Mn3Fe3Sn2 (space group P-6m2) / DFT-PBEsol / formation energy per atom: 0.05 eV/atom
trigonal Zn4SeSTe2 (space group No. 156), 2 + 2 superlattice / HSE03 / theoretical bandgap: 1.10 eV